formula & space group & system & theory & remark & substitution energy E$_{sub}$ [eV] \\
\hline
cubic NbBaO$_3$ & - & substitutional Gd on the Nb site, on 1 of 7 sublattice sites & HSE06 & doubtful & -1.94 \\
Bi$_2$ZrHf$_3$P$_2$ & P3m1, #156 & substitutional Sc on the Zr site, on 1 of 4 sublattice sites & HSE06 & - & -0.07 \\
Sn$_3$InAu$_2$ & P-6m2, #187 & substitutional Sb on the Sn site (site 4 of 4), on 1 of 18 sublattice sites & LDA & doubtful: it includes the strain energy of another functional's geometry & 0.26 \\
BaSn3S4 & Pm & Al substituting for Sn (site 3 of 3), 1 in 12 & WC & doubtful: it includes the strain energy of another functional's geometry & 0.21 \\